Computed values

- orthorhombic tridymite (SiO2) [C222_1], (110) surface plane, 4.4 Å thin film: PBE conduction band minimum below the vacuum level 2.90 eV; vs experiment: SiO2 (phase not stated): electron affinity 0.9 eV